Computed values

Ir6ZrHf2Sc3 in Cmmm, orthorhombic; LDA (remark: doubtful: it includes the strain energy of another functional's geometry); energy of formation -0.97 eV per atom
PdScSi in P-6m2, hexagonal; r²SCAN-L (remark: doubtful: it includes the strain energy of another functional's geometry); energy of formation -0.87 eV per atom
Sn3TaSSe7 in Pm, monoclinic; BEEF-vdW; energy of formation -0.45 eV per atom
AlPtZr in P-62m, hexagonal; optB88-vdW (remark: doubtful: it includes the strain energy of another functional's geometry); energy of formation -1.08 eV per atom
Sr2CaAg6 in P6/mmm; AM05 (remark: doubtful: it includes the strain energy of another functional's geometry); energy of formation -0.22 eV per atom
Bi2ZnBa2 in Ibam, orthorhombic; PET-MAD-S 1.6 (machine-learned potential); energy of formation -0.95 eV per atom
CoS2Cl2 in C2/m, monoclinic; r²SCAN; energy of formation -0.57 eV per atom
In3Au in Fm-3m; r²SCAN; energy of formation 0.02 eV per atom
Cd7HgO8 in Cmmm; SevenNet-l3i5+D3(BJ) (machine-learned potential); energy of formation -0.98 eV per atom
Cu2HfP2 in P-3m1; vdW-DF2 (remark: doubtful: it includes the strain energy of another functional's geometry); energy of formation -0.41 eV per atom
V2Fe in P-3m1; LDA (remark: doubtful: it includes the strain energy of another functional's geometry); energy of formation -0.17 eV per atom
Ga2ZnSe2S2 in P-42m, tetragonal; SevenNet-l3i5 (machine-learned potential); energy of formation -0.67 eV per atom
ZrPt2Se5Te in Cm, sheet, 1 layer; optB88-vdW (remark: doubtful: it includes the strain energy of another functional's geometry); energy of formation -0.50 eV per atom
Sb2S2Te in R3m, rhombohedral; PBEsol+D3(BJ)-ATM; energy of formation -0.30 eV per atom
Ga2In2PSb3 in Amm2, orthorhombic; PBEsol; energy of formation -0.08 eV per atom
CrLiGe2O6 in C2/c, monoclinic; r²SCAN; energy of formation -2.05 eV per atom
OsRb2F6 in Fm-3m, cubic; r²SCAN; energy of formation -2.48 eV per atom
PtCo2 in Pnma, orthorhombic; mBEEF (remark: doubtful: it includes the strain energy of another functional's geometry); energy of formation -0.19 eV per atom
Au4Y2Mg3 in P-3m1, trigonal; PET-OMAD-S (machine-learned potential); energy of formation -0.66 eV per atom
Sb2Te5 in C2/m, monoclinic; PBEsol+D3; energy of formation 0.05 eV per atom
Sn4PtIrCa2 in Amm2, orthorhombic; r²SCAN+SOC (remark: doubtful: it includes the strain energy of another functional's geometry); energy of formation -0.69 eV per atom
germanium(II) oxide (GeO) in Pmn21, orthorhombic, nanosheet, 1L nanosheet; HSE06 (remark: doubtful: it includes the strain energy of another functional's geometry); energy of formation -1.08 eV per atom
Pd5Sn in R32; PET-MAD-S 1.6 (machine-learned potential); energy of formation -0.33 eV per atom
IrBaP in Cmce, orthorhombic; r²SCAN+SOC (remark: doubtful: it includes the strain energy of another functional's geometry); energy of formation -1.10 eV per atom